Computed values

RuRh₂Pd [P4/mmm], (110) surface, t_film = 7.6 Å by optB88-vdW (remark: doubtful: it includes the strain energy of another functional's geometry) → specific surface energy 2.54 J m⁻²